Q: What does r2SCAN give for CuGaSnS4 (I-4)?
A: The crystal density is 4.10 g/cm³, the energy above the convex hull of competing phases is 31 meV atom⁻¹ and the cohesive energy is 3.70 eV atom⁻¹.

Task: estimate the PBE result for MnFe2Co (#216).
Answer: crystal density 8.22 g/cm³, energy above the convex hull of competing phases 82 meV atom⁻¹, cohesive energy 4.65 eV atom⁻¹ and electronic DOS g(E_F) 0.81 per eV per atom

Q: What does r2SCAN give for TlFeBr3 (#71)?
A: The crystal density is 4.45 g/cm³ and the cohesive energy is 2.94 eV atom⁻¹.

In the lab, TaN (Fm-3m) shows a density of 15.6 g/cm³ (δ, fcc). In the lab, TaN (hexagonal, P-62m) shows a cohesive energy of 7.8 eV per atom (atomization enthalpy at 298 K, thermochemical cycle).
Q: What does r2SCAN give for rock-salt tantalum nitride?
A: The crystal density is 15.24 g/cm³, the cohesive energy is 7.33 eV atom⁻¹ and the electronic DOS g(E_F) is 0.365 per eV per atom.

Q: What does r2SCAN give for calcium tetraborate (#62)?
A: The crystal density is 3.35 g/cm³, the energy above the convex hull of competing phases is 17 meV atom⁻¹ and the cohesive energy is 6.68 eV atom⁻¹.

Experiment gives LuBO3 (phase not stated) a density of 6.9 g/cm³.
Task: estimate the r2SCAN result for calcite lutetium borate (#167).
Answer: crystal density 6.89 g/cm³, energy above the convex hull of competing phases 13 meV atom⁻¹ and cohesive energy 7.13 eV atom⁻¹

Task: estimate the r²SCAN+rVV10 result for samarium oxychloride (#166).
Answer: crystal density 5.47 g/cm³ and energy above the convex hull of competing phases 64 meV atom⁻¹

Q: What does r2SCAN give for EuSeO3 (#161)?
A: The crystal density is 5.68 g/cm³ and the cohesive energy is 4.56 eV atom⁻¹.